PET-OMat-S (machine-learned potential) run on Pt4Se (P-42_1c, tetragonal) finished: volume = 17 Å³/atom
MACE-MPA-0 (machine-learned potential) run on LaCo (P63/mmc), +0.5% biaxial strain in the (0001) plane finished: energy relative to the unstrained cell = 0.413 meV/atom, mean in-plane stress, positive in tension = 0.593 GPa
r²SCAN run on Si3Ge7 (I-4m2, tetragonal) finished: mean electron mass = 0.28 m_e
r²SCAN run on In3Al2AsSb4 (Imm2), on the lattice of In3Ga2AsSb4 finished: mean distance to the nearest neighbour = 2.706 Å, mean distance from the Al site to its 4 nearest neighbours = 2.655 Å
GGA-PBEsol run on CaCo3CuB (P6/mmm), +1.5% biaxial strain in the (0001) plane finished: strain normal to the (0001) plane = -1.318 %
HSE run on CuBS2 (P21), -0.75% uniaxial strain along [001] finished: lattice constant a = 3.946 Å, lattice constant b = 4.794 Å, lattice constant c = 6.838 Å, density = 3.563 g/cm³, mean distance to the nearest neighbour = 1.921 Å, shortest distance from Cu to its first shell of neighbours = 2.289 Å
rMGGAC run on CuIr3Cr2 (P4/mmm, tetragonal) finished: density of states within about 0.2 eV of the Fermi level = 0.893 states/eV per atom
GGA-PBEsol run on HgCa2O2Cl2 (C2/m, monoclinic) finished: hole mass (harmonic mean over directions) = 1.445 m_e